Simulation summary

Compound	Symmetry	Functional	Volume [A^3/atom]
Pb7GaSn	P312	optB86b-vdW	29
Zr<sub>2</sub>CoSi<sub>2</sub>	C2/m	PET-OMat-S (machine-learned potential)	16
Pb<sub>3</sub>Sn<sub>2</sub>S<sub>5</sub>	C2/m	PET-OMat-S (machine-learned potential)	26
AuIn<sub>2</sub>SnBi	P3m1	DFT-r2SCAN	27